rhombohedral InAlPSb (space group R3m, #160), Sn-on-P substitution, on 1 of 7 sublattice sites by PBEsol → lattice constant a 4.213 Å, cell length c 21.41 Å, average distance from the dopant site to its 4 nearest neighbors 2.691 Å, per-atom volume change ΔV/V$_0$ 1.572 %
HfSnS2Se2 (space group Pm) by SevenNet-0+D3(BJ) (machine-learned potential) → formation energy -1.00 eV/atom